DFT results

We ran transition-state theory on r2SCAN+rVV10 on the reaction Si-C + HF → Si-F + H-C of one molecule with one Si-C bond in Si<sub>36</sub>N<sub>22</sub>C<sub>28</sub>H<sub>54</sub> model of a-SiCN:H at 39 at% H (for cleavage of one typical 1.85 Å bond between the Si under attack (bound to 1 H, 1 N, 2 C) and the departing C (bound to 1 H, 3 Si, at 106°, 110° and 116° to that bond)) (remark: not checked against measurements; the glass is a bond-switching model; no tunnelling or back reaction) and found that its log10 prefactor (s⁻¹, incl. ZPE term, 25 °C) is 13.7, its common logarithm of the rate constant in s⁻¹ at T = 400 °C, given a molecule neighboring the bond is -5.3, its log10(r/s⁻¹) for the per-bond rate r at 400 °C and an equilibrium gas pressure of 1 bar is -7.1, its log10 prefactor (s⁻¹, incl. ZPE term, 400 °C) is 12.8, its common logarithm of the rate constant in s⁻¹ at T = 900 °C, given a molecule neighboring the bond is 2.2 and its log10(r/s⁻¹) for the per-bond rate r at 900 °C and an equilibrium gas pressure of 1 bar is -1.6.
We ran transition-state theory on r2SCAN+rVV10 on the reaction Si-CH3 + H2 → Si-H + CH4 of one molecule with one Si-CH3 bond in amorphous carbon-doped silicon oxide (SiCOH) with a methyl/Si molar ratio of two thirds (represented by Si<sub>27</sub>C<sub>18</sub>O<sub>45</sub>H<sub>54</sub>) (scissile bond of 1.84 Å chosen to give a low-energy transition structure, attacked Si center bearing 3 O and 1 C, departing C bearing 3 H and 1 Si, angled 110°, 111° and 112° from that bond) (remark: not checked against measurements; the glass is a bond-switching model; other bonds change too; no tunnelling or back reaction) and found that its log10 prefactor (s⁻¹, incl. ZPE term, 900 °C) is 9.5.
We ran transition-state theory on r2SCAN+rVV10 on the reaction Si-O + HCl → Si-Cl + H-O of one molecule with one Si-O bond in organosilicate glass (SiCOH) with 25% of its bridges as Si-CH<sub>2</sub>-Si (Si<sub>32</sub>C<sub>16</sub>O<sub>48</sub>H<sub>32</sub> model) (attack at the Si of one SiO3C1 unit, 1.63 Å bond picked for low saddle-point energy, leaving O shared by 2 Si with a bridging angle of 130°) (remark: not checked against measurements; the glass is a bond-switching model; rough, as the saddle's unstable mode wasn't resolved; the attacked bond doesn't fully break; no tunnelling or back reaction) and found that its log10 prefactor (s⁻¹, incl. ZPE term, 900 °C) is 11.5.
We ran transition-state theory on r2SCAN+rVV10 on the reaction Si-H + HF → Si-F + H2 of one molecule with one Si-H bond in amorphous SiC:H dielectric whose H atomic fraction is 42% (represented by Si<sub>40</sub>C<sub>44</sub>H<sub>60</sub>) (single site chosen for low product energy, bond length: 1.5 Å, attacked Si coordination: 1 H + 3 C, leaving H coordination: 1 Si) (remark: not checked against measurements; the glass is a bond-switching model; no tunnelling or back reaction) and found that its log10 prefactor (s⁻¹, incl. ZPE term, 900 °C) is 12.5.
When the reaction B-N + HF → B-F + H-N of one molecule with one B-N bond in SiBCN glass (H atomic fraction 8%, model stoichiometry Si<sub>28</sub>B<sub>24</sub>N<sub>54</sub>C<sub>8</sub>H<sub>10</sub>) (at one 1.45 Å bond picked for a low transition state and for a low product, with the attacked B bonded to 3 N, and the leaving N to 1 H and 2 B at angles of 104° and 118° to the bond) is calculated with transition-state theory on r2SCAN+rVV10 (remark: not checked against measurements; the glass is a bond-switching model; the highest of 2 saddles; the attacked bond doesn't fully break; no tunnelling or back reaction), the log10 prefactor (s⁻¹, incl. ZPE term, 25 °C) is 12.5, the log10 prefactor (s⁻¹, incl. ZPE term, 400 °C) is 12.2 and the log10 prefactor (s⁻¹, incl. ZPE term, 900 °C) is 12.1.
When the reaction Si-O + H2O → Si-OH + H-O of one molecule with one Si-O bond in phosphosilicate glass with one P to eight Si (modelled as Si32P4O74) (at one 1.62 Å bond picked for a low transition state, with the attacked Si bonded to 4 O, and the leaving O to 2 Si at an angle of 132° to the bond) is calculated with transition-state theory on r2SCAN+rVV10 (remark: not checked against measurements; the glass is a bond-switching model; no tunnelling or back reaction), the log10 prefactor (s⁻¹, incl. ZPE term, 25 °C) is 14.9, the common logarithm of the rate constant in s⁻¹ at T = 400 °C, given a molecule neighboring the bond is 7.6, the log10(r/s⁻¹) for the per-bond rate r at 400 °C and an equilibrium gas pressure of 1 bar is 3.4, the log10 prefactor (s⁻¹, incl. ZPE term, 400 °C) is 13.8, the common logarithm of the rate constant in s⁻¹ at T = 900 °C, given a molecule neighboring the bond is 9.9 and the log10(r/s⁻¹) for the per-bond rate r at 900 °C and an equilibrium gas pressure of 1 bar is 4.1.
We ran transition-state theory on r2SCAN+rVV10 on the reaction Si-O + H2O → Si-OH + H-O of one molecule with one Si-O bond in amorphous SiOₓ with x = 1.75 (modelled as Si40O70) (at one 1.63 Å bond picked as typical, with the attacked Si bonded to 4 O, and the leaving O to 2 Si at an angle of 139° to the bond) (remark: not checked against measurements; the glass is a bond-switching model; the highest of 2 saddles; rough, as the saddle's unstable mode wasn't resolved; a higher saddle may lie on the way; no tunnelling or back reaction) and found that its log10 prefactor (s⁻¹, incl. ZPE term, 25 °C) is 11.5, its common logarithm of the rate constant in s⁻¹ at T = 400 °C, given a molecule neighboring the bond is -4.3, its log10(r/s⁻¹) for the per-bond rate r at 400 °C and an equilibrium gas pressure of 1 bar is -6.9, its log10 prefactor (s⁻¹, incl. ZPE term, 400 °C) is 11.3, its common logarithm of the rate constant in s⁻¹ at T = 900 °C, given a molecule neighboring the bond is 2.3 and its log10(r/s⁻¹) for the per-bond rate r at 900 °C and an equilibrium gas pressure of 1 bar is -1.8.
We ran transition-state theory on r2SCAN+rVV10 on the reaction Si-O + HCl → Si-Cl + H-O of one molecule with one Si-O bond in amorphous SiO2 (at one 1.62 Å bond picked for a low transition state, with the attacked Si bonded to 4 O, and the leaving O to 2 Si at an angle of 128° to the bond) (remark: not checked against measurements; a learned potential made the glass; the highest of 2 saddles; rough, as the saddle's unstable mode wasn't resolved; a higher saddle may lie on the way; no tunnelling or back reaction) and found that its log10 prefactor (s⁻¹, incl. ZPE term, 25 °C) is 9.6, its common logarithm of the rate constant in s⁻¹ at T = 400 °C, given a molecule neighboring the bond is 2.5, its log10(r/s⁻¹) for the per-bond rate r at 400 °C and an equilibrium gas pressure of 1 bar is -1.1, its log10 prefactor (s⁻¹, incl. ZPE term, 400 °C) is 10.2, its common logarithm of the rate constant in s⁻¹ at T = 900 °C, given a molecule neighboring the bond is 5.9 and its log10(r/s⁻¹) for the per-bond rate r at 900 °C and an equilibrium gas pressure of 1 bar is 1.6.
When the reaction B-O + H2 → B-H + H-O of one molecule with one B-O bond in borophosphosilicate glass with three B and two P to 14 Si (modelled as Si28B6P4O75) (at one 1.37 Å bond picked as typical, with the attacked B bonded to 3 O, and the leaving O to 1 B and 1 Si at an angle of 138° to the bond) is calculated with transition-state theory on r2SCAN+rVV10 (remark: not checked against measurements; the glass is a bond-switching model; no tunnelling or back reaction), the log10 prefactor (s⁻¹, incl. ZPE term, 900 °C) is 10.9.
When the reaction Si-CH3 + HCl → Si-Cl + CH4 of one molecule with one Si-CH3 bond in OSG (SiCOH) with one methyl group per Si atom (modeled as Si<sub>22</sub>C<sub>22</sub>O<sub>33</sub>H<sub>66</sub>) (single site chosen for a low-energy product: bond length 1.85 Å, Si under attack with 2 O and 2 C neighbors, departing C with 3 H and 1 Si neighbors and angles to the bond of 110°, 111° and 112°) is calculated with transition-state theory on r2SCAN+rVV10 (remark: not checked against measurements; the glass is a bond-switching model; no tunnelling or back reaction), the log10 prefactor (s⁻¹, incl. ZPE term, 900 °C) is 12.3.
When the reaction Si-N + NH3 → Si-NH2 + H-N of one molecule with one Si-N bond in SiOCN glass (H atomic fraction 11%, model stoichiometry Si<sub>40</sub>O<sub>40</sub>N<sub>18</sub>C<sub>10</sub>H<sub>14</sub>) (one representative bond, r = 1.73 Å, attacked atom Si (neighbors O ×2, N ×1, C ×1), leaving atom N (neighbors Si ×3, angles to the bond 116°/118°)) is calculated with transition-state theory on r2SCAN+rVV10 (remark: not checked against measurements; the glass is a bond-switching model; the attacked bond doesn't fully break; a higher saddle may lie on the way; no tunnelling or back reaction), the log10 prefactor (s⁻¹, incl. ZPE term, 25 °C) is 11.7, the common logarithm of the rate constant in s⁻¹ at T = 400 °C, given a molecule neighboring the bond is -10.3, the log10(r/s⁻¹) for the per-bond rate r at 400 °C and an equilibrium gas pressure of 1 bar is -11.8, the log10 prefactor (s⁻¹, incl. ZPE term, 400 °C) is 10.9, the common logarithm of the rate constant in s⁻¹ at T = 900 °C, given a molecule neighboring the bond is -1.5 and the log10(r/s⁻¹) for the per-bond rate r at 900 °C and an equilibrium gas pressure of 1 bar is -4.6.